Within PET-OMat-S (machine-learned potential), Hf7V [P-6m2] is found to have a lowest zone-centre optic mode frequency (negative when imaginary) of 30.61 1/cm.